* Zn2Be3Si5N10 (Pna21): hybrid DFT (HSE06) formation energy -1.10 eV per atom
* Ba2ReO5 (Pnma): hybrid DFT (HSE06) theoretical least direct gap 1.42 eV
* CaTm5MgS8(001) surface (Immm): DFT (r2SCAN) surface energy 0.65 J/m²
* Sc4SiB4S (P-6m2): DFT (r2SCAN) magnetic moment 0.00 μB per atom
* Sc3TiN4 (Pm-3m), spin-orbit: if heavy: phonons alone in r2SCAN, at 300 K phonon-limited resistivity at 300 K in r2SCAN, with any correction for spin-orbit coupling 28.30 μΩ cm, mean free path of electrons at 300 K in r2SCAN, with any correction for spin-orbit coupling 6.5 nm
* KLaW2O8 (I-4): DFT (r2SCAN) electronic permittivity 3.56, lowest optical vibration at Γ 72 cm⁻¹, highest vibration at Γ, with the longitudinal shift 935 cm⁻¹
* Be2SiO4 (I-42d), temperature: 300: DFT (r2SCAN) lattice thermal conductivity in its best direction at 300 K by the Boltzmann equation in r2SCAN 85.64 W/(m K), mean lattice thermal conductivity with one isotope of each element at 300 K by the Boltzmann equation in r2SCAN 86.28 W/(m K), share of the heat-carrying phonons' scattering that is by four-phonon collisions at 300 K by the Boltzmann equation in r2SCAN 1.9 %, free path beyond which half of the heat is carried at 300 K by the Boltzmann equation in r2SCAN 124.9 nm, lattice thermal conductivity along a at 300 K by the Boltzmann equation in r2SCAN 85.64 W/(m K), lattice thermal conductivity along b at 300 K by the Boltzmann equation in r2SCAN 85.64 W/(m K)
* Ag2S (Pn-3m): r2SCAN+rVV10 theoretical band gap 1.93 eV; vs measured: Ag2S (P21/c): band gap 1.1 eV
* RbSbO2 (C2/c): r2SCAN+rVV10 shear modulus 16.9 GPa, Young's modulus 42.9 GPa
* MgMn4S5 (I4/mmm): hybrid DFT (HSE06) theoretical least direct gap 3.15 eV
* TiAl5 (Cmmm), (010) surface: DFT (r2SCAN) work function 4.36 eV
* Ba4SrFeSb2O12 (Aea2): r2SCAN+U density 6.32 g/cm³, energy above competing phases 32 meV/atom
* α-FeSi2: DFT (r2SCAN) density 5.07 g/cm³, energy above competing phases 70 meV/atom, states at Fermi level 0.31 per eV per atom; vs measured: density 4.69 g/cm³ (α, pycnometric)
* pyrite-type GeN2 (Pa-3): DFT (r2SCAN) lattice thermal conductivity in its best direction at 300 K by the Boltzmann equation in r2SCAN 77.24 W/(m K), rise in the lattice thermal conductivity in r2SCAN at 300 K with one isotope of each element 10.8 %
* Ti6CoIr (Pm-3): DFT (r2SCAN) formation energy -0.33 eV per atom
* MgAs2O4 (P4_2/mbc), start: r²SCAN, carriers: holes: G0W0 from r2SCAN, with spin-orbit coupling where it matters, at 300 K density-of-states mass of the holes by G0W0 4.59 mₑ